Computed values

When a Ga atom (bonded to 5 O; 3.96 Å from the defect) at an O vacancy (charge 0; the missing O was bonded to 3 In and 1 Ga; nearest metals In at 1.7 Å, Ga at 2.1 Å, In at 2.3 Å, In at 2.4 Å and Ga at 3.0 Å) in amorphous ternary oxide containing indium and gallium in a mole ratio of 1 to 2 is calculated with DFT (r2SCAN) (remark: such values missed their lab check; a learned potential made the glass), the quadrupole coupling C_Q of ⁷¹Ga is 11.7 MHz and the field-gradient asymmetry η is 0.88. We ran DD-r2SCAN on Li on Ga's site next to P on N's site in wurtzite GaN (P63mc) (in its lowest form at each charge) (remark: not checked against measurements) and found that its transition level above valence band (-1/-2) is 2.22 eV, its pressure coefficient of the transition level's height above the valence band (-1/-2) is 12 meV/GPa and its pressure coefficient of the transition level's depth below the conduction band (-1/-2) is 25 meV/GPa. When Zn2SnO4 (P4122) with a 3.12% Zr fraction on the Zn sublattice (7.7×10²⁰ cm⁻³) (periodic array of neutral dopants, site beside 6 O, at the undoped r2SCAN lattice, site symmetry 2, no spin-orbit coupling) is calculated with LAK on r2SCAN geometries (remark: not checked against measurements; another form is close in energy, and other methods may prefer it), the mean energy of the Zr d level in the conduction band (above the valence band edge) is 4.53 eV, the bottom of the Zr d level in the conduction band (above the valence band edge) is 4.12 eV, the top of the Zr d level in the conduction band (above the valence band edge) is 4.79 eV, the filling of the Zr d level in the conduction band is 0.0 % and the share on Zr of the Zr d level in the conduction band is 57 %. When the reaction 3 Mo((CH3)3CN)2(N(CH3)2)2(g) + 5 SiCl4(g) → Mo3Si(s) + 6 CH3C(CH2)CH3(g) + 6 CH3NCH2(g) + 4 SiCl2(g) + 3 N2(g) + 12 HCl(g) is calculated with ωB97M(2) with measured sublimation enthalpies and rev-vdW-DF2's formation energy of the solid (remark: the same calculation in ωB97M-V missed its lab check), the reaction enthalpy at 298 K is 21.91 eV. We ran DFT (r2SCAN) on an extra Sn atom in amorphous La2O3 (charge 0, mean over cells' lowest sites) (remark: a learned potential made the glass) and found that its Bader charge of Sn is 0.20 e and its net spin moment is 0.0 μB. When the reaction Cu(hfac)(cod)* → Cu(cyclo[CCH2CH2CHCHCH2CH2CH])(hfac)* + H* on Al-terminated θ-CuAl2(001) precovered with 15.9 Al per nm² (1.83 nm² cell, cod: 1,5-cyclooctadiene, hfac: hexafluoroacetylacetonate) is calculated with harmonic transition-state theory on RPBE//rev-vdW-DF2 (remark: the surface itself rearranges; may be too fast, as any rise to the separated fragments isn't counted), the log10 of the forward rate constant in s⁻¹ (200 °C) is -6.2, the log10 of the forward rate constant in s⁻¹ (300 °C) is -3.0, the log10 of the forward rate constant in s⁻¹ (400 °C) is -0.7 and the log10 of the reaction probability per collision from the gas (300 °C) is -14.6. We ran r2SCAN molecular dynamics on the recoil ejection of MoF from the surface of F-substituted monolayer MoS2 (8.6 F per nm² on S sites) (kick along the outward normal to the group MoF as a whole with ligands that it shared with its neighbours, which has 3 Mo-S, 2 Mo-F and 2 F-Mo bonds to the surface and whose Mo lies 1.90 Å below the highest atom, 1.40 nm² cell at 0 K, one trajectory after a recoil of 10.65 eV) and found that its gain in potential energy (at 140.5 fs) is 7.47 eV, its gain in potential energy (at 172.87 fs) is 7.84 eV, its gain in potential energy (at 215.37 fs) is 7.63 eV and its gain in potential energy (at 260.43 fs) is 7.91 eV. We ran hybrid DFT (HSE06) on interstitial hydrogen near the Al2O3/Ge(001) heterointerface (0.3 Å into the Ge from interface 2, the lower (001) face of Ge against Al2O3, bonded to 1 O at charge +1, bonded to 1 O at charge -1, Fermi level at the VBM of Ge, against H2 molecules) (remark: one site in one model; the H stays a proton, with its electrons on the stack's own atoms; its depth differs with its charge; not checked against measurements) and found that its formation energy (charge -1) is 0.25 eV. We ran DFT (r2SCAN) on diffusion of B along the Rh(111)–Ti(0001) coincidence boundary (matched at 16:13 surface cells, rotated by 13.9°, Ti strained by 1.6% and 1.6%) (remark: this method missed its lab check; an idealized interface; metastable, as the host can rebuild around the defect) and found that its activation energy including any defect formation (along [-101]) is 1.56 eV, its activation energy including any defect formation (along [1-21]) is 1.56 eV, its activation energy in the easiest direction minus the bulk's is -0.61 eV and its activation energy in the easiest direction minus the bulk's, plus the segregation energy is -0.85 eV. We ran RPBE on rescaled r2SCAN geometries on C at an interstitial site in nickel monosilicide (No. 62) (most stable site, C taken from CH4 with release of H2) (remark: not checked against measurements) and found that its solution energy (without zero-point energy) is 4.42 eV and its solution energy (with zero-point energy from r2SCAN) is 3.89 eV. We ran r2SCAN on r2SCAN+rVV10 geometries on the reaction Al-O + H2 → Al-H + H-O of one molecule with one Al-O bond in amorphous Zr2Al2O7 (at one 1.73 Å bond picked as typical, with the attacked Al bonded to 4 O, and the leaving O to 2 Al and 1 Zr at angles of 117° and 130° to the bond) (remark: barely checked against measurements; a learned potential made the glass; other bonds change too; probably about 0.2 eV too low, to judge by coupled cluster on molecules; the search is unsure in glasses with a metal; the attacked bond doesn't fully break) and found that its transition-state energy (relative to the free gas and the empty glass) is 2.38 eV. When the reactant complex of the gas-phase reaction HfCp2Cl2 + cyclo[OSiH2OSiH2] → Hf(OSiH2OSiH2(cyclo[CHCHCHCHCH]))CpCl2 (singlet; second reactant: a molecular model of a siloxane ring of two Si; surface modeled: silica) is calculated with r2SCAN-D4//ωB97X-D3(BJ) (remark: not checked against measurements), the enthalpy at 298 K relative to the separated reactants is -43.3 kJ/mol.